DFT results

Ta(NH₂)F₅* → Ta(NH)F₅* + H* on the N-terminated ε-TaN(101̄1) surface was studied in harmonic transition-state theory on r²SCAN+rVV10//rev-vdW-DF2 (remark: the same calculation in rev-vdW-DF2 missed its lab check on barriers; the barrier may be far too high, as the path may not begin at the reactant's lowest pose; further bonds break past the saddle), where its log10 of the backward rate constant in s⁻¹ (300 °C, per site at unit coverages) equals -13.2.